Q: What does DFT (r2SCAN) give for an In atom (neighbours O at 2.11, 2.11, 2.12, 2.20 and 2.24 Å; nearest metal Zn at 3.10 Å; 8.13 Å from the defect) at an O vacancy (charge +1; the missing O was bonded to 1 In and 2 Zn; nearest metals In at 2.0 Å, Zn at 2.5 Å, Zn at 2.9 Å, Zn at 2.9 Å and Zn at 3.0 Å) in amorphous In-Ga-Zn oxide (In:Ga:Zn = 1:3:6) (remark: not checked against measurements; a learned potential made the glass; it may ionize in a larger cell; this method's Ga and In couplings were 30 to 70% too small in two measured radicals; the isotropic part lacks core polarization; this form is never the stable one in HSE06)?
A: The isotropic ¹¹⁵In hyperfine coupling is 45.9 MHz, the principal ¹¹⁵In hyperfine value (smallest in size) is 45.5 MHz, the principal ¹¹⁵In hyperfine value (middle in size) is 45.7 MHz and the principal ¹¹⁵In hyperfine value (largest in size) is 46.5 MHz.

Q: What does B2GP-PLYP-D3(BJ)//ωB97X-D3(BJ) give for gaseous FeCl2(CO)2 (name: dicarbonyldichloroiron)?
A: The electronic energy of the triplet relative to the quintet is 0.63 eV.

Q: What does ωB97M-V//ωB97X-D3(BJ) give for SiF2Cl⁺ formation from gaseous SiF2ClI⁺ by neutral loss of I (remark: not checked against measurements)?
A: The dissociation energy at 0 K is 1.69 eV.

Q: What does r2SCAN+rVV10//rev-vdW-DF2 give for MoHO2Cl(a) → MoO2Cl(a) + H(a) on the Mo(110) facet (remark: the same calculation in rev-vdW-DF2 missed its lab check; the barrier may be too low, as DFT didn't follow the whole path)?
A: The activation barrier from the adsorbed reactant is 0.44 eV.

Q: What does HSE06 on r2SCAN+rVV10 geometries give for Al-doped tetragonal (P42/nmc) HfO2 with Al on 18.8% of cation sites and compensating vacancies on 4.69% of O sites (cell and ions relaxed to zero stress, single Hf26Al6O61 SQS cell) (remark: not checked against measurements; the polar phase is strongly distorted; the tetragonal cell is distorted, and is tetragonal only on average)?
A: The highest filled level relative to the polar Pca21 phase's (aligned at the anions) is -0.04 eV and the lowest empty level relative to the polar Pca21 phase's (aligned at the anions) is 0.10 eV.

Q: What does r2SCAN+rVV10 give for the band of the symmetric N-H stretch of weakly hydrogen-bonded NH2 bonded to Si (one mode per cell) at the reacting site after the step N-H* + SiMe3Cl → N-SiMe3* + HCl on β-phase Si3N4 (0001) surface with areal densities of 6.0 NH2/nm² and 6.0 NH/nm² (in-plane cell area of 1.5 nm²) (remark: the product may have lower forms)?
A: The mean length of the stretching bonds is 1.010 Å, the Cartesian force constant between the bond's two atoms (along the bond) is 42.1 eV/Å² and the hydrogen-bond length from H to N is 2.20 Å.

Q: What does DFT (r2SCAN) give for an O atom (bonded to 3 In; 2.15 Å from the defect) at an O vacancy (charge +2; the missing O was bonded to 1 In and 2 Zn; nearest metals Zn at 2.2 Å, In at 2.6 Å, Zn at 2.9 Å, Zn at 3.2 Å and In at 3.2 Å) in a-In–Ga–Zn–O with cation ratio In:Ga:Zn = 3:1:2 (remark: not checked against measurements; a learned potential made the glass; without the cell's charged background, about 0.2 eV higher per unit of positive charge; with the core hole its sign may differ)?
A: The initial-state O 1s binding-energy shift (relative to its element's mean in the defect-free film) is -0.36 eV and the initial-state O 1s binding-energy shift (relative to the same atom without the defect) is 0.27 eV.

Task: estimate the LAK on r2SCAN geometries result for an In atom (bonded to 4 O and 1 H; to 5 O without the defect; 2.09 Å from the defect) at interstitial H (charge -1; as H on metal; nearest metals In at 1.9 Å, In at 2.1 Å, Ga at 3.1 Å, Ga at 3.1 Å and Zn at 3.4 Å) in underdense amorphous InGaZnO4 of density 5.24 g/cm³ (remark: such values missed their lab check, which had only other elements; a learned potential made the glass; usually not the lowest form at this charge).
Answer: quadrupole coupling C_Q of ¹¹⁵In -223 MHz

Task: estimate the TASK on r2SCAN geometries result for Si3Ge (P-4m2) with Ga on 3.12% of the Ge sites (3.8×10²⁰ cm⁻³) (ordered alloy, periodic array of neutral dopants, at the undoped r2SCAN lattice, no spin-orbit coupling) (remark: not checked against measurements).
Answer: Fermi level below the valence band edge (undoped host with as many holes in jellium) 0.209 eV

Task: estimate the ωB97M-V//ωB97X-D3(BJ) result for the gas-phase dissociative electron attachment e⁻ + Ga(OEt)3 → Ga(OEt)2 + OEt⁻ (remark: not checked against measurements).
Answer: thermochemical threshold energy at 0 K 2.15 eV

Q: What does ωB97M-V//ωB97X-D3(BJ) give for the gas-phase dissociative electron attachment e⁻ + ZrClI → ZrI⁻ + Cl (remark: not checked against measurements)?
A: The thermochemical threshold energy at 0 K is 4.07 eV.

Q: What does B2GP-PLYP-D3(BJ)//ωB97X-D3(BJ) give for gaseous Zr(OMe)3 (name: trimethoxozirconium) (remark: not checked against measurements)?
A: The vertical ionization energy is 6.02 eV, the adiabatic ionization energy is 5.82 eV, the vertical electron affinity is 0.25 eV, the adiabatic electron affinity is 0.30 eV and the anion vertical detachment energy is 0.31 eV.

Q: What does DFT (LDA) give for Zn and Hf co-doped wurtzite AlN (16.7% and 16.7% of cation sites, respectively) ((0001) film, in-plane biaxial strain +3%, a single quasi-random Al32Zn8Hf8N48 configuration) (remark: the same calculation in r2SCAN+rVV10 missed its lab check)?
A: The electromechanical coupling kt² is 29.4 %.

Task: estimate the r2SCAN+rVV10 result for (Mg, Zr)-codoped wurtzite AlN (25% and 25% of cation sites, respectively) with consecutive basal planes filled in turn by the dopants (Al24Mg12Zr12N48 supercell, zero stress).
Answer: volume per cation site 24.36 Å³, c/a ratio 1.604 and mean internal parameter u 0.3813

Task: estimate the r2SCAN + Landauer transport result for the Mo-terminated A15 Mo3Al(001) / 8.2 Cl atoms per nm² / AlMo2-terminated A15 Mo3Al(001) junction (bottom layer named first, in-plane close-packed directions parallel) (remark: this method missed its lab check on sharp joins of pure metals; an idealized interface; it has moments that may be an artifact; a lower structure may exist).
Answer: specific resistance 3.42 fΩ m², mean electron reflection probability 65.9 % and Landauer conductance per area 0.1925 ×10¹⁵ S/m²

Q: What does optB88-vdW//r2SCAN+rVV10 give for the reaction O-[C3H9Si]* + MoF6 → O-MoF5* + [C3H9Si]F at a full inhibitor layer of (dimethylamino)trimethylsilane (bound by SiMe3(NMe2) + H* → SiC3H9* + C2H7N; 2.7 per nm²), less one molecule per cell, on amorphous Al2O3 with 7.2×10¹⁴ OH/cm² (A = 1.11 nm² per cell) (remark: not checked against measurements; one patch of a glass that a learned potential made; the slab has a lower form)?
A: The reaction energy (from the separated reactants to the adsorbed products) is -1.60 eV and the reaction energy (from the separated reactants to the separated products) is -1.05 eV.

Task: estimate the HISS result for interstitial H in amorphous In-Ga-Zn-O with an In:Ga:Zn atomic ratio of 2:1:2 (simulation cell of 161 atoms, sample ID 7) (remark: a learned potential made the glass; the activation energy is too high, to judge by measurements).
Answer: long-range migration barrier from the deepest site (charge +1) 1.64 eV

Task: estimate the hybrid DFT (HSE06) result for an O vacancy with added N near the interface of amorphous Al2O3 on amorphous InGaZn4O7 (0.1 Å into the amorphous Al2O3 from interface 1) (remark: one site in one model; a nearby site is lower; a lower state of another sort isn't counted; a lower structure may be missing; includes a wider rearrangement of the stack; not checked against measurements).
Answer: binding energy (positive if bound) relative to a free N atom (charge +2 before and after) 2.72 eV and binding energy (positive if bound) relative to a free N atom (Fermi level at mid-gap of amorphous InGaZn4O7) 2.72 eV

Q: What does DFT (PBEsol) give for interstitial O at the RuAl(110)/Si-terminated 3C-SiC(111) interface (1.64 nm² of interface per solute atom, surface cell ratio 13:20, relative rotation 16.1°, residual SiC strain 0.8% / -1.3%) (remark: the same calculation in r2SCAN missed its lab check; an idealized interface, with no sites tried inside the SiC; includes a transfer of charge that parted faces wouldn't have)?
A: The Rice-Wang change in the work of separation per solute atom (negative if embrittling) (solute on the SiC fracture surface) is -0.96 eV.

Task: estimate the r2SCAN ΔSCF on r2SCAN+rVV10 geometries result for a C atom (bonded to O and 2 C, and to O of the surface) of intact adsorbed acetylacetone (enol) on hydroxylated monoclinic HfO2(-111), with 2.3 terminal OH and 2.3 bridging OH per nm² (coverage 0.76 per nm²) (remark: its lab check passed, but had no case like this; at best metastable, as a reacted form is lower; a bond of the surface opens).
Answer: core-level C 1s binding energy (from the vacuum level of the adsorbate-free surface, calibrated to one measured line) 292.81 eV

Task: estimate the r2SCAN+rVV10 on rescaled PBEsol geometries result for the (6 5 -1) surface of RuAl in Pm-3m (unreconstructed, vicinal to (110)) (remark: not checked against measurements; run without spin, though a magnetic state lies lower).
Answer: work function 4.78 eV

Task: estimate the harmonic transition-state theory on optB88-vdW//rev-vdW-DF2 result for the reaction of an adsorbed hydrogen atom with PtCl* to yield HCl* and an adsorbed platinum atom on the Si-terminated PtSi(011) facet (unit cell with b < a < c) (remark: the same calculation in rev-vdW-DF2 missed its lab check on barriers; only an estimate, as no saddle converged).
Answer: log10 of the forward rate constant in s⁻¹ (200 °C, per site at unit coverages) -4.3, log10 of the forward rate constant in s⁻¹ (300 °C, per site at unit coverages) -1.1, log10 of the forward rate constant in s⁻¹ (400 °C, per site at unit coverages) 1.1 and log10 of the backward rate constant in s⁻¹ (300 °C, per site at unit coverages) 11.7

Task: estimate the HISS result for C on N's site in wurtzite AlN in P63mc (net spin 0 μB at charge +3 and 1 μB at charge +2) (remark: one charge is never the lowest (negative U); the spin is unsure).
Answer: mass-weighted displacement ΔQ between the charge states (+3/+2) 2.47 amu^½ Å and largest displacement of an atom between the charge states (+3/+2) 0.36 Å

Q: What does ωB97M-V/SMD//B3LYP-D4 give for the splitting of [BF3-OH]⁻ at its B-O bond by HF with water as the solvent (3 extra explicit H2O, [etchant] = 1 M, direct route, no adduct) (remark: this method missed its lab check; the change with temperature is unreliable)?
A: The Gibbs energy barrier at 80 °C (largest rise from the reactants or any minimum reached first) is 112.2 kJ/mol and the log10 of the Eyring rate per bond in s⁻¹ (80 °C, 1 mol/L of etchant) is -3.7.

Q: What does ωB97M-V//ωB97X-D3(BJ) give for the gas-phase dissociative electron attachment e⁻ + MoH2Cl4 → MoH2Cl3⁻ + Cl (remark: not checked against measurements; the neutral has a lower form)?
A: The thermochemical threshold energy at 0 K is -0.98 eV.

Task: estimate the DFT (r2SCAN) result for the 90 O atoms in a-In–Ga–Zn–O with cation ratio In:Ga:Zn = 5:1:6 (non-defective cell, melt-quench realization 2) (remark: not checked against measurements; a learned potential made the glass).
Answer: mean initial-state O 1s binding-energy shift (of the 5 bonded to 4 In, relative to the mean of all) 0.23 eV, mean initial-state O 1s binding-energy shift (of the 8 bonded to 1 In, 1 Ga and 2 Zn, relative to the mean of all) 0.13 eV, mean initial-state O 1s binding-energy shift (of the 15 bonded to 1 In and 3 Zn, relative to the mean of all) 0.03 eV and mean initial-state O 1s binding-energy shift (of the 4 bonded to 4 Zn, relative to the mean of all) -0.08 eV

Q: What does r2SCAN+rVV10//rev-vdW-DF2 give for solid Sn(tBu)2(S2CNMe2)Cl (molecular solid, space group P21/c, 4 f.u. per primitive cell, ordered approximation to the disordered crystal) (remark: the same calculation in rev-vdW-DF2 missed its lab check on differences between like compounds)?
A: The static sublimation energy (no vibrations) is 137.1 kJ/mol and the sublimation enthalpy at 298 K (estimated as the static energy minus 2RT) is 132.1 kJ/mol.

Task: estimate the ωB97M-V//PBE0-D3(BJ) result for the gas-phase reaction AlI → Al + I (remark: not checked against measurements).
Answer: bond dissociation enthalpy at 298 K 355.4 kJ/mol, Gibbs energy of reaction at 298 K and 1 bar 326 kJ/mol, Gibbs energy of reaction at 500 K and 1 bar 306 kJ/mol and Gibbs energy of reaction at 700 K and 1 bar 286 kJ/mol

Task: estimate the ωB97M-V/C-PCM//B3LYP-D4 result for the aqueous cleavage of the Si-Si bond of SiH3-SiH3 (a cluster model of silicon) by water (helped by NH3) (with 3 extra explicit water molecules and 1 M etchant, via an associative route) (remark: this method missed its lab check).
Answer: Gibbs energy of the reactant complex relative to the separated reactants (25 °C) 35.6 kJ/mol, Gibbs energy of the first transition state relative to the separated reactants (Si-O forms and H transfer, 25 °C) 77.2 kJ/mol, Gibbs energy of the first intermediate relative to the separated reactants (adduct, 25 °C) 72.8 kJ/mol, Gibbs energy of the second transition state relative to the separated reactants (Si-Si breaks, 25 °C) 83.6 kJ/mol, Gibbs energy of the second intermediate relative to the separated reactants (with the bond broken and a new group on the center, 25 °C) 66.8 kJ/mol and Gibbs energy of the third transition state relative to the separated reactants (H transfer, 25 °C) 66.1 kJ/mol

Q: What does LDA on r2SCAN geometries give for shear displacement of 1/3[-1-123] across the (11-22) slip plane in Os in P63/mmc (remark: not checked against measurements)?
A: The unstable stacking fault energy (relaxed only along the normal) is 3403 mJ/m².

Task: estimate the PW6B95-D3(BJ)//ωB97X-D3(BJ) result for the gas-phase ligand exchange RhCl(PF3)2 + Si2H6 → RhH(PF3)2 + SiH3SiH2Cl (remark: not checked against measurements; the saddle lies below the separated products).
Answer: activation enthalpy at 298 K (from separated reactants, singlet path) -66.5 kJ/mol

Task: estimate the RPBE//rev-vdW-DF2 result for the dissociation of adsorbed SiHI2 into adsorbed SiI2 and H on the Ni/Si-terminated NiSi(111) surface (remark: not checked against measurements; the surface itself rearranges; a bond is so stretched that an adsorbate may be little more than its pieces).
Answer: reaction energy (each species adsorbed separately) -0.70 eV